An O atom (bonded to 3 In at 2.07 to 2.12 Å) in amorphous In-Ga-O with In:Ga = 2:1 (sample 3, generated by quenching, no defect introduced) was studied in LAK on r²SCAN geometries (remark: such values missed their lab check; a learned potential made the glass), where its NQCC C_Q for ¹⁷O equals 5.88 MHz.
Within r²SCAN with semicore states, an O atom (bonded to 1 Ga and 2 Zn at 1.82 to 1.89 Å) in amorphous Ga-Zn-O with Ga:Zn = 1:5 (sample 6, generated by quenching, no defect introduced) (remark: such values missed their lab check; a learned potential made the glass) is found to have a NQCC C_Q for ¹⁷O of 3.41 MHz.
An O atom (bonded to 2 In and 2 Zn; to 3 In and 2 Zn without the defect; 3.49 Å from the defect) at an O vacancy holding two H (charge +2; as one H on metal and a hydroxyl; the missing O was bonded to 2 In and 1 Ga; nearest metals In at 2.0 Å, In at 2.1 Å, Ga at 2.8 Å, Ga at 3.0 Å and Ga at 3.4 Å) in amorphous In-Ga-Zn oxide (In:Ga:Zn = 3:2:1) was studied in LAK on r²SCAN geometries (remark: such values missed their lab check; a learned potential made the glass), where its NQCC C_Q for ¹⁷O equals -3.44 MHz.
An O atom (bonded to 2 Ga and 2 Zn at 1.88 to 2.14 Å) in amorphous Ga-Zn-O with Ga:Zn = 2:1 (sample 6, generated by quenching, no defect introduced) was studied in LAK on r²SCAN geometries (remark: such values missed their lab check; a learned potential made the glass), where its NQCC C_Q for ¹⁷O equals -3.80 MHz.
Within LAK on r²SCAN geometries, an O atom (bonded to 1 In, 1 Ga and 1 Zn; 2.93 Å from the defect) at an O vacancy with one H 2.3 Å away (charge -1; as H on metal; the missing O was bonded to 1 In, 2 Ga and 1 Zn; the metals nearest to the vacant site are Ga at 1.6 Å, In at 1.7 Å, Ga at 2.5 Å, Zn at 2.6 Å and In at 3.7 Å) in amorphous In-Ga-Zn oxide (In:Ga:Zn = 1:2:1) (remark: such values missed their lab check; a learned potential made the glass; metals trap two of the electrons, and in HSE06 such forms are almost never as stable as charge +1) is found to have a NQCC C_Q for ¹⁷O of 3.79 MHz.
Within r²SCAN with semicore states, an O atom (bonded to 3 Ga and 1 Zn at 1.94 to 2.07 Å) in amorphous Ga-Zn-O with Ga:Zn = 5:1 (sample 6, generated by quenching, no defect introduced) (remark: such values missed their lab check; a learned potential made the glass) is found to have a NQCC C_Q for ¹⁷O of -3.22 MHz.
Within HSE06 on r²SCAN geometries, an O atom (bonded to 1 In and 3 Zn; 2.48 Å from the defect) at an O vacancy holding one H (charge -1; as H on metal; the missing O was bonded to 2 In and 2 Zn; nearest metals In at 1.7 Å, Zn at 1.9 Å, In at 2.1 Å, Zn at 2.4 Å and Ga at 3.4 Å) in amorphous InGaZnO4 (cooled at 3 K/ps) (remark: such values missed their lab check; a learned potential made the glass; it may ionize in a larger cell; metals trap two of the electrons, and in HSE06 such forms are almost never as stable as charge +1) is found to have a NQCC C_Q for ¹⁷O of -3.54 MHz.
An O atom (bonded to 1 In and 3 Zn; 3.84 Å from the defect) at two interstitial H from a split H2 (charge 0; as one H on metal and a hydroxyl; the metals nearest to either H are Zn at 1.6 Å, Zn at 2.3 Å, Zn at 2.4 Å, Zn at 2.4 Å and Zn at 2.6 Å) in amorphous In-Zn-O with In:Zn = 1:3 was studied in LAK on r²SCAN geometries (remark: such values missed their lab check; a learned potential made the glass), where its NQCC C_Q for ¹⁷O equals 1.94 MHz.
An O atom (bonded to 4 In; 3.25 Å from the defect) at an O vacancy (charge 0; the missing O was bonded to 2 In and 1 Zn; nearest metals In at 1.5 Å, In at 1.9 Å, Zn at 2.1 Å, Zn at 3.6 Å and In at 3.6 Å) in amorphous In-Zn-O with In:Zn = 2:1 was studied in LAK on r²SCAN geometries (remark: such values missed their lab check; a learned potential made the glass; includes a lasting rearrangement of the glass), where its NQCC C_Q for ¹⁷O equals 2.15 MHz.
Within DFT (r2SCAN), an O atom (bonded to 2 In and 3 Zn; to 2 In and 2 Zn without the defect; 2.80 Å from the defect) at an O vacancy holding two H (charge 0; as two H on metals; the missing O was bonded to 2 In and 2 Zn; nearest metals Zn at 2.0 Å, In at 2.1 Å, Zn at 2.5 Å, In at 2.7 Å and In at 3.4 Å) in amorphous In-Zn-O with In:Zn = 1:1 (remark: such values missed their lab check; a learned potential made the glass; the structure isn't a minimum in HSE06) is found to have a NQCC C_Q for ¹⁷O of 1.65 MHz and an EFG tensor asymmetry of 0.51.
An O atom (bonded to 3 Ga; 2.70 Å from the defect) at an O vacancy (charge 0; the missing O was bonded to 1 In and 2 Ga; nearest metals In at 1.6 Å, Ga at 1.7 Å, Ga at 2.4 Å, Ga at 3.2 Å and Ga at 3.7 Å) in amorphous In-Ga-O with In:Ga = 1:2 was studied in DFT (r2SCAN) (remark: such values missed their lab check; a learned potential made the glass), where its NQCC C_Q for ¹⁷O equals 5.01 MHz and its EFG tensor asymmetry equals 0.28.
Within DFT (r2SCAN), an O atom (of a hydroxyl; neighbours Ga at 1.87 Å (which has 4 O), In at 2.19 Å (5 O); H at 0.999 Å; 1.0 Å from the defect) at interstitial H (charge +1; as a hydroxyl; nearest metals Ga at 2.4 Å, In at 2.6 Å, Ga at 2.7 Å, Ga at 2.9 Å and Ga at 3.0 Å) in amorphous In-Ga oxide (In:Ga = 1:5) (remark: such values missed their lab check; a learned potential made the glass) is found to have a NQCC C_Q for ¹⁷O of 6.37 MHz and an EFG tensor asymmetry of 0.49.
An O atom (bonded to 3 In, 1 Ga and 1 Zn; to 2 In and 1 Ga without the defect; 3.88 Å from the defect) at an O vacancy (charge +2; the missing O was bonded to 3 In and 1 Zn; nearest metals In at 2.1 Å, In at 2.4 Å, In at 2.7 Å, Zn at 2.8 Å and Zn at 3.4 Å) in amorphous multicomponent oxide with In, Ga and Zn cations in a mole ratio of 2:1:3 was studied in DFT (r2SCAN) (remark: such values missed their lab check; a learned potential made the glass; includes a lasting rearrangement of the glass), where its NQCC C_Q for ¹⁷O equals -1.98 MHz and its EFG tensor asymmetry equals 0.59.
Within HSE06 on r²SCAN geometries, an O atom (of a hydroxyl; neighbours Zn at 1.96 Å (which has 4 O), Zn at 2.04 Å (4 O), Zn at 2.12 Å (4 O); H at 0.979 Å; 0.98 Å from the defect) at interstitial H (charge +1; as a hydroxyl; nearest metals Zn at 2.4 Å, Zn at 2.4 Å, Zn at 2.6 Å, Ga at 2.7 Å and Zn at 2.7 Å) in amorphous Ga-Zn-O with Ga:Zn = 1:1 (remark: such values missed their lab check; a learned potential made the glass; includes a lasting rearrangement of the glass) is found to have a NQCC C_Q for ¹⁷O of -5.37 MHz and an EFG tensor asymmetry of 0.88.
An O atom (bonded to 1 In and 2 Ga; 3.44 Å from the defect) at interstitial H (charge +1; as a hydroxyl; nearest metals In at 2.6 Å, Ga at 2.7 Å, In at 2.7 Å, In at 2.8 Å and In at 2.8 Å) in amorphous multicomponent oxide with In, Ga and Zn cations in a mole ratio of 3:1:1 was studied in DFT (r2SCAN) (remark: such values missed their lab check; a learned potential made the glass), where its NQCC C_Q for ¹⁷O equals 5.28 MHz and its EFG tensor asymmetry equals 0.78.
Within HSE06 on r²SCAN geometries, an O atom (neighbours Ga at 2.02 Å (which has 5 O), In at 2.11 Å (4 O), In at 2.14 Å (5 O); 2.54 Å from the defect) at an O vacancy (charge 0; the missing O was bonded to 2 In and 2 Ga; nearest metals Ga at 1.6 Å, In at 2.0 Å, In at 2.2 Å, Ga at 2.2 Å and Zn at 3.5 Å) in amorphous In-Ga-Zn oxide (In:Ga:Zn = 2:3:1) (remark: such values missed their lab check; a learned potential made the glass) is found to have a NQCC C_Q for ¹⁷O of 5.39 MHz and an EFG tensor asymmetry of 0.39.
An O atom (bonded to 4 In; 2.82 Å from the defect) at an O vacancy holding one H (charge +1; as H on metal; the missing O was bonded to 4 In; nearest metals In at 2.0 Å, In at 2.3 Å, In at 2.4 Å, In at 2.8 Å and In at 4.0 Å) in a-In₂O₃ was studied in HSE06 on r²SCAN geometries (remark: such values missed their lab check; a learned potential made the glass), where its NQCC C_Q for ¹⁷O equals -2.43 MHz.
Within DFT (r2SCAN), an O atom (of a hydroxyl; neighbours Ga at 1.83 Å (which has 4 O), Zn at 1.98 Å (4 O); H at 1.002 Å; 1.0 Å from the defect) at an O vacancy holding two H (charge +2; as one H on metal and a hydroxyl; the missing O was bonded to 2 Ga and 1 Zn; nearest metals Ga at 1.9 Å, Ga at 1.9 Å, Ga at 2.9 Å, Zn at 3.0 Å and Zn at 3.3 Å) in amorphous Ga-Zn-O with Ga:Zn = 1:2 (remark: such values missed their lab check; a learned potential made the glass) is found to have a NQCC C_Q for ¹⁷O of 5.60 MHz and an EFG tensor asymmetry of 0.58.
Within LAK on r²SCAN geometries, an O atom (bonded to 3 In; 3.11 Å from the defect) at an O vacancy holding two H (charge 0; as two H on metals; the missing O was bonded to 4 In; nearest metals In at 2.2 Å, In at 2.2 Å, In at 2.2 Å, In at 2.4 Å and In at 3.7 Å) in amorphous In-Ga-O with In:Ga = 3:1 (remark: such values missed their lab check; a learned potential made the glass) is found to have a NQCC C_Q for ¹⁷O of 4.51 MHz.
An O atom (bonded to 1 In and 2 Ga; 2.82 Å from the defect) at an O vacancy holding one H (charge +1; as H on metal; the missing O was bonded to 1 In and 2 Ga; nearest metals Ga at 1.6 Å, In at 2.2 Å, Ga at 2.8 Å, In at 3.4 Å and Ga at 3.6 Å) in amorphous In-Ga-O with In:Ga = 1:1 was studied in HSE06 on r²SCAN geometries (remark: such values missed their lab check; a learned potential made the glass; includes a lasting rearrangement of the glass), where its NQCC C_Q for ¹⁷O equals 5.94 MHz.
Within LAK on r²SCAN geometries, an O atom (bonded to 1 In, 1 Ga and 1 Zn; to 2 In, 1 Ga and 1 Zn without the defect; 2.66 Å from the defect) at an O vacancy holding one H (charge -1; as H on metal; the missing O was bonded to 3 In; nearest metals In at 1.4 Å, In at 2.2 Å, In at 2.6 Å, In at 3.6 Å and Ga at 3.8 Å) in amorphous multicomponent oxide with In, Ga and Zn cations in a mole ratio of 4:1:1 (remark: such values missed their lab check; a learned potential made the glass; metals trap two of the electrons, and in HSE06 such forms are almost never as stable as charge +1; includes a lasting rearrangement of the glass) is found to have a NQCC C_Q for ¹⁷O of 4.71 MHz.
An O atom (bonded to 1 In and 3 Zn; 3.86 Å from the defect) at interstitial H (charge -1; as H on metal; nearest metals In at 1.8 Å, Zn at 1.9 Å, Zn at 2.1 Å, In at 2.9 Å and In at 2.9 Å) in amorphous In-Zn oxide (In:Zn = 1:2) was studied in DFT (r2SCAN) (remark: such values missed their lab check; a learned potential made the glass; usually not the lowest form at this charge), where its NQCC C_Q for ¹⁷O equals -3.07 MHz and its EFG tensor asymmetry equals 0.01.
Within LAK on r²SCAN geometries, an O atom (bonded to 2 In and 2 Zn; 2.81 Å from the defect) at an O vacancy holding one H (charge +1; as H on metal; the missing O was bonded to 2 In and 2 Zn; nearest metals Zn at 1.9 Å, In at 2.2 Å, In at 2.4 Å, Zn at 2.7 Å and Zn at 3.6 Å) in amorphous In-Zn oxide (In:Zn = 1:5) (remark: such values missed their lab check; a learned potential made the glass) is found to have a NQCC C_Q for ¹⁷O of -3.01 MHz.
An O atom (of a hydroxyl; neighbours Ga at 1.97 Å (which has 5 O), Ga at 2.08 Å (5 O), Ga at 2.11 Å (5 O); H at 0.990 Å; 0.99 Å from the defect) at interstitial H (charge -1; as a hydroxyl; nearest metals Ga at 2.3 Å, Ga at 2.5 Å, Ga at 2.5 Å, Ga at 2.6 Å and Ga at 2.7 Å) in amorphous In-Ga-Zn oxide (In:Ga:Zn = 1:4:1) was studied in HSE06 on r²SCAN geometries (remark: such values missed their lab check; a learned potential made the glass; it may ionize in a larger cell; metals trap two of the electrons, and in HSE06 such forms are almost never as stable as charge +1), where its NQCC C_Q for ¹⁷O equals -4.30 MHz and its EFG tensor asymmetry equals 0.89.
An O atom (bonded to 3 In and 1 Zn at 2.01 to 2.29 Å) in amorphous In-Ga-Zn oxide (In:Ga:Zn = 5:1:3) (defect-free, quenched sample 5) was studied in LAK on r²SCAN geometries (remark: such values missed their lab check; a learned potential made the glass), where its NQCC C_Q for ¹⁷O equals 1.94 MHz.